Q: What does r²SCAN give for Br2 Cl1 F4 I1 Na4 (space group No. 38) (remark: without LO-TO splitting)?
A: The maximum zone-center phonon frequency (no LO-TO splitting) is 398 cm-1.

Q: What does GGA-PBEsol give for Cu3 S3 Se1 Ta1 (space group No. 160) (remark: without LO-TO splitting)?
A: The maximum zone-center phonon frequency (no LO-TO splitting) is 412 cm-1.

Task: estimate the r²SCAN result for delta-NbNi₃ ((010) in-plane biaxial strain of +1.6%, no out-of-plane cell relaxation) (remark: without LO-TO splitting).
Answer: maximum zone-center phonon frequency (no LO-TO splitting) 253 cm-1

Task: estimate the GGA-PBEsol result for N3 Ti2 Zr1 (space group No. 187) (remark: without LO-TO splitting).
Answer: maximum zone-center phonon frequency (no LO-TO splitting) 693 cm-1

Q: What does GGA-PBEsol give for Si5 Sn1 (space group No. 119) (P = 3 GPa) (remark: without LO-TO splitting)?
A: The maximum zone-center phonon frequency (no LO-TO splitting) is 496 cm-1.

Task: estimate the PET-OMAD-S (machine-learned potential) result for Ag2 Cd1 La1 (space group No. 166) (remark: without LO-TO splitting).
Answer: maximum zone-center phonon frequency (no LO-TO splitting) 133 cm-1

Task: estimate the HSE result for K1 P1 Zn1 (space group No. 194) (remark: without LO-TO splitting).
Answer: maximum zone-center phonon frequency (no LO-TO splitting) 321 cm-1

Task: estimate the HSEsol result for CrIr3 (space group Pm-3m) (remark: without LO-TO splitting).
Answer: maximum zone-center phonon frequency (no LO-TO splitting) 221 cm-1

Task: estimate the r²SCAN result for Cd1 I6 In1 Rb1 (space group No. 149) (remark: without LO-TO splitting).
Answer: maximum zone-center phonon frequency (no LO-TO splitting) 146 cm-1

Task: estimate the HSE result for Hg1 Pb3 Se3 Te1 (space group No. 160) (remark: without LO-TO splitting).
Answer: maximum zone-center phonon frequency (no LO-TO splitting) 143 cm-1

Task: estimate the MACE-MPA-0 (machine-learned potential) result for Mo1 Nb2 Ti1 (space group No. 35) (remark: without LO-TO splitting).
Answer: maximum zone-center phonon frequency (no LO-TO splitting) 198 cm-1

Q: What does MACE-MPA-0 (machine-learned potential) give for Ni1 Ru3 (space group No. 25) (remark: without LO-TO splitting)?
A: The maximum zone-center phonon frequency (no LO-TO splitting) is 203 cm-1.